rhombohedral perovskite AlLaO3, Cr_i, at the lowest point of the migration energy curve
functional: DFT-PBEsol
remark: rough, as the host's stress is far from linear; a rival form or path lies close; not checked against measurements
relaxation volume ΔV_rel of the +2 charge state, Fermi energy at the valence band edge: 17.6 Å³
ΔV_rel (q = +2, E_F = E_C): 15.2 Å³

silicon-doped cubic BN (space group F-43m), 1.56% N-site substitution, 1.3×10²¹ cm⁻³, neutral impurities periodically arranged on sites of 3m symmetry, undoped crystal's r2SCAN cell dimensions, no spin-orbit interaction
functional: HSE06 on r2SCAN geometries
remark: not checked against measurements; another form is close in energy, and other methods may prefer it
calculated first moment of the lowest majority-spin in-gap impurity band above the VBM: 1.22 eV
calculated bottom of the lowest-lying majority-spin impurity band within the bandgap, relative to the VBM: 1.00 eV
calculated upper edge of the lowest majority-spin in-gap impurity band above the VBM: 1.58 eV
occupancy of the lowest majority-spin impurity band in the band gap: 100 %
localisation on the Si atom of the lowest majority-spin in-gap impurity band: 26 %
silicon-neighbour weight of the lowest majority-spin impurity band in the gap: 32 %

interstitial H in the near-interface region of the Al2O3/As-terminated GaAs(001) system, within the GaAs layer, 1.0 Å from GaAs–Al2O3 interface 2 at that layer's lower (001) face, As termination, bonding to 1 As at net charge +1 and 1 As at -1
functional: hybrid DFT (HSE06)
remark: one site in one model; this method missed its lab check
thermodynamic charge-state transition energy (+1/-1) from the valence band top of GaAs: 0.85 eV
E_CBM(GaAs) − ε(+1/-1): 0.40 eV
+1/-1 trap level above the valence band edge of amorphous Al2O3: 4.49 eV
E_C − E_t (+1/-1, a-Al2O3): 0.94 eV

bixbyite In2O3 in #206, H_i–Zn_In complex, In site type: 6 × O at mean 2.19 Å, spin polarization 1 μB at q = +1 and 0 μB at q = 0, metastable minimum used for q = 0
functional: hybrid DFT (HSE06)
remark: the host also self-traps holes; from an extrapolated curve; such barriers missed their lab check, and real ones can be far lower
hole capture barrier E_b (classical, CCD, initial charge state q = 0): 0.02 eV
hole capture barrier from Marcus theory (initial charge state 0): 0.04 eV

product complex of the gas-phase ligand exchange BH(CH3)2 + BH3 → BH2CH3 + BH2CH3, multiplicity: singlet
functional: PW6B95-D3(BJ)//ωB97X-D3(BJ)
remark: not checked against measurements
H − H(separated reactants) at 298 K: -145.6 kJ/mol

C on Si's site near the interface of pseudomorphic Si0.75Ge0.25 on Si(001), 2.1 Å into the Si0.75Ge0.25 from interface 1, at a site bonded to 4 Si
functional: HISS
remark: one site in one model; shallow levels aren't counted
thermodynamically stable charge state for all Fermi levels in the Si0.75Ge0.25 gap: 0.00 e

amorphous mixed oxide of indium, gallium and zinc in the atomic proportions 2:1:1, O atom (bonded to 3 In; 3.65 Å from the defect) at interstitial H (charge -1; as a hydroxyl; nearest metals Zn at 2.6 Å, Ga at 2.7 Å, In at 2.7 Å, In at 2.7 Å and Zn at 3.1 Å)
functional: LAK on r2SCAN geometries
remark: such values missed their lab check; a learned potential made the glass; it may ionize in a larger cell; metals trap two of the electrons, and in HSE06 such forms are almost never as stable as charge +1
¹⁷O quadrupolar coupling constant C_Q: 3.63 MHz

amorphous InGaZnO4 bearing 6.9 OH groups per square nanometer, surface O atom (bonded to Ga and In, and to Zr of the adsorbate; 0.4 Å below the adsorbate-free surface's top heavy atom) beside reacted Zr(NEtMe)4 (turned into C12H33N4Zr (with H from the slab, on Ga and O)), coverage 0.43 × 10¹⁴ cm⁻²
functional: r2SCAN ΔSCF on r2SCAN+rVV10 geometries
remark: its lab check passed, but had no case like this; one small patch, and a learned potential made the glass; the surface is metastable, as it has a lower form; other products may be lower
O 1s core ionization energy (relative to the vacuum level of the surface with no adsorbate, calibrated using one experimental peak): 534.34 eV
O 1s binding energy shift relative to the substrate peak: -0.20 eV
initial-state O 1s chemical shift referenced to the substrate signal: -0.38 eV
O 1s core-level shift from the substrate line (final-state part only): 0.18 eV

wurtzite BeO in #186, F_O–B_Be complex, charge 0, atom: O with 1 B at 1.45 Å and 2 Be at 1.59 to 1.60 Å, 1.5 Å from the defect
functional: r2SCAN ΔSCF
remark: such values missed their lab check
O 1s core-level shift relative to the perfect crystal: -0.58 eV
initial-state component of the oxygen 1s XPS chemical shift, referenced to the defect-free host: -0.32 eV
final-state contribution to the O 1s core-level shift relative to the perfect crystal: -0.26 eV

amorphous gallium zinc oxide (Ga:Zn = 1:2 in atomic ratio) with interstitial hydrogen, mean over samples
functional: r2SCAN + transition-state theory
remark: a learned potential made the glass; the activation energy is too high, to judge by measurements
trap-limited defect diffusivity at 100 °C as log10(D in cm²/s), E_F at the CBM, trapping in charge state -1: -18.2

amorphous oxide of In and Ga in the atomic ratio 2:1, O atom (bonded to 3 Ga at 1.89 to 2.01 Å), sample 8, generated by quenching, no defect introduced
functional: r2SCAN with semicore states
remark: such values missed their lab check; a learned potential made the glass
¹⁷O quadrupolar coupling constant C_Q: 5.40 MHz

bare Ir(111) surface, reaction Mo(CO)6 → Mo(CO)5* + CO* (dissociative adsorption), cell cross-section 1.02 nm² parallel to the surface
functional: r2SCAN+rVV10
remark: this method missed its lab check on barriers; no saddle was found
activation energy relative to the initial point of the path: 0.00 eV

Zn4SeS3 in P-43m, H on Se's site, an ordered alloy, with the pure elements as reservoirs
functional: r2SCAN with HSE06 band edges
remark: not checked against measurements
formation energy with the Fermi level at midgap: 3.07 eV
most stable charge state with the Fermi level at midgap: 1 e

amorphous mixed oxide of indium, gallium and zinc in the atomic proportions 1:3:6, O atom (neighbours Zn at 1.92 Å (which has 3 O), Zn at 1.99 Å (3 O), Zn at 2.01 Å (4 O), Zn at 2.09 Å (4 O); 2.86 Å from the defect) at an O vacancy holding one H (charge -1; as H on metal; the missing O was bonded to 1 Ga and 2 Zn; nearest metals Ga at 1.8 Å, Zn at 1.9 Å, Zn at 2.5 Å, Ga at 2.9 Å and Zn at 3.4 Å)
functional: LAK on r2SCAN geometries
remark: such values missed their lab check; a learned potential made the glass; it may ionize in a larger cell; metals trap two of the electrons, and in HSE06 such forms are almost never as stable as charge +1
¹⁷O quadrupolar coupling constant C_Q: -3.26 MHz
quadrupolar asymmetry parameter η_Q: 0.18

clean TiN(100) surface, N atom (in C3H10NSi; bonded to H and Si, and to Ti of the surface) of the adsorbed product of the step SiMe3(NHSiMe3) → SiMe3* + NHSiMe3*, coverage 0.86 × 10¹⁴ cm⁻²
functional: r2SCAN ΔSCF on r2SCAN+rVV10 geometries
remark: not checked against measurements; the program warned about the relaxation's electronic state; the product may have lower forms
initial-state part of the N 1s shift (relative to N bonded to H and 2 Si in gaseous SiMe3(NHSiMe3), after adding the adsorbate-free surface's work function): -0.71 eV

amorphous Ga-Zn oxide (Ga:Zn = 1:5), Ga atom (bonded to 4 O; 3.21 Å from the defect) at an O vacancy holding one H (charge -1; as H on metal; the missing O was bonded to 4 Zn; nearest metals Zn at 1.6 Å, Zn at 1.8 Å, Zn at 2.1 Å, Zn at 2.3 Å and Zn at 3.1 Å)
functional: DFT (r2SCAN)
remark: such values missed their lab check; a learned potential made the glass; it may ionize in a larger cell; metals trap two of the electrons, and in HSE06 such forms are almost never as stable as charge +1; the sign means little, as η is near 1
⁷¹Ga C_Q: 11.1 MHz
quadrupolar asymmetry parameter η_Q: 0.96

the reaction Mo((CH3)3CN)2(N(CH3)2)2* → Mo((CH3)3CN)(N(CH3)2)2* + (CH3)3CN* on Mo(321) precovered with 1.8 (CH3)3CN per nm², 1.67 nm² cell
functional: rev-vdW-DF2
Mo-N bond length in the transition state (breaking bond): 2.43 angstrom
magnitude of the imaginary vibrational wavenumber at the saddle point, slab kept rigid: 129 cm-1
net adsorbate charge at the transition state from Bader analysis: -1.61 e
zero-point energy contribution to the forward activation barrier: -0.08 eV

In_Hf near the a-HfO2/a-InGa3Zn2O8 interface, d = 0.6 Å from interface 2 into a-HfO2, local coordination 6 × O
functional: hybrid DFT (HSE06)
remark: one site in one model
total spin magnetization in charge state +1: 0.00 μ_B
closest-neighbor bond length of the In atom, to O, charge state +1: 2.029 angstrom
intrinsic atomic orbital charge, In atom, q = +1: 1.16 e

monoclinic Ga2O3, Sn_Ga–Be_Ga complex, charge +1, spin 1/2, on the Ga site with 4 O at a mean 1.84 Å and the Ga site with 6 O at a mean 2.00 Å, about Cs symmetry, nucleus: Ga with 4 O at 1.83 to 1.88 Å, 4.39 Å from the atom with the most spin
functional: DD-PBE0 on HSE06 geometries
remark: the isotropic part lacks core polarization
isotropic hyperfine parameter a(⁶⁹Ga): -2.44 MHz
dipolar hyperfine coupling T(⁶⁹Ga) (A∥ = A_iso + 2T): 0.20 MHz

SiH2I2 + SiCl4 → SiHClI2 + SiHCl3 (gas-phase ligand exchange)
functional: transition-state theory with Eckart tunneling on ωB97M-V//ωB97X-D3(BJ)
remark: not checked against measurements
log10(k_∞/cm³ molecule⁻¹ s⁻¹) at 100 °C: -40.9
log10(k_∞/cm³ molecule⁻¹ s⁻¹) at 200 °C: -35.5
log10(k_∞/cm³ molecule⁻¹ s⁻¹) at 300 °C: -32.0
log10(k_∞/cm³ molecule⁻¹ s⁻¹) at 400 °C: -29.5

Si at a Σ = 5 (001) twist boundary in bcc W, one solute per 1.00 nm² of boundary area
functional: DFT (r2SCAN)
remark: this method missed its lab check
impurity segregation energy from substitutional solution in bulk tungsten, energetically most favourable site (negative if bound): -1.63 eV

bilayer of HfSSe (Se-Hf-S from the bottom) on GaSe sliding from AbbA BcA to AbbA CaB stacking, stacking order: bottom → top, anions: uppercase, in-plane lattices: strained to match
functional: optB86b-vdW
remark: not checked against measurements; sensitive to the choice of valence shells
interlayer binding energy (in AbbA BcA stacking): 20.36 meV/Å²
sliding barrier out of AbbA BcA stacking: 19.93 meV per unit cell
sliding barrier per area (out of AbbA BcA stacking): 1.662 meV/Å²
sliding barrier out of AbbA CaB stacking: 8.20 meV per unit cell
peak interlayer shear stress (out of AbbA BcA stacking): 346 MPa

wurtzite ZnO doped with 25% Cd on the cation sites, uniform switching path through layered-hexagonal, (0001) film, ε_biax = +2%, one quasirandom Zn36Cd12O48 cell
functional: DFT-PBEsol
remark: the same calculation in r2SCAN+rVV10 missed its lab check; real films switch at far lower fields
E_c (intrinsic, max. path slope, forward): 17.9 MV/cm
intrinsic switching field from the maximum slope of the energy path, backward: 17.9 MV/cm

amorphous mixed oxide of indium, gallium and zinc in the atomic proportions 2:3:1, 24 In atoms, sample 3, generated by quenching, no defect introduced
functional: r2SCAN with semicore states
remark: such values missed their lab check, which had only other elements; a learned potential made the glass
all-site mean magnitude of C_Q (e²qQ/h) for ¹¹⁵In: 224 MHz
mean indium-115 quadrupolar coupling magnitude C_Q for the 3 atoms with 5 oxygen nearest neighbours: 329 MHz
mean indium-115 quadrupolar coupling magnitude C_Q for the 19 atoms with 6 oxygen nearest neighbours: 194 MHz